| Formula | Space group | Theory | Remark | Formation energy [eV atom⁻¹] |
|---|---|---|---|---|
| trigonal Sr-Mg-Au-Sn compound SrMgAu$_2$Sn$_2$ | P$\bar{3}$m1 | vdW-DF-cx | - | -0.6 |
| half-Heusler YPdSb | - | DFT-r2SCAN | - | -1.3 |
| trigonal Mg-Y-Zn compound Mg$_2$Y$_3$Zn | P$\bar{3}$m1 | DFT-HSE06 | - | -0.2 |
| Ti3VAl2C2 | P3m1 | optB88-vdW | doubtful: it includes the strain energy of another functional's geometry | -0.7 |
| tetragonal indium aluminum arsenide (In$_5$AlAs$_6$) | P$\bar{4}$m2 | PET-OMat-S (machine-learned potential) | - | -0.3 |
| trigonal Ni-Cu-Ag compound NiCu$_3$Ag$_2$ | P$\bar{3}$m1 | DFT-r2SCAN | - | 0.2 |
| rhombohedral lanthanum iridium telluride (La$_2$IrTe) | R$\bar{3}$m | r2SCAN+rVV10 | - | -1.3 |
| AuCu2Ag | Pmmm | DFT-HSE06 | doubtful: it includes the strain energy of another functional's geometry | 0.0 |
| orthorhombic tantalum zirconium nitride (TaZrN$_2$) | Pmc2$_1$ | optB88-vdW | doubtful: it includes the strain energy of another functional's geometry | -1.2 |
| hexagonal lead aluminum oxide (PbAl$_2$O$_4$) | P6$_3$22 | DFT-r2SCAN | - | -2.6 |
| orthorhombic molybdenum zirconium nitride (MoZr$_2$N) | Immm | LAK | doubtful: it includes the strain energy of another functional's geometry | -0.7 |
| monoclinic CaPbCdO$_2$ICl | Cm | MS-B86bl | - | -1.4 |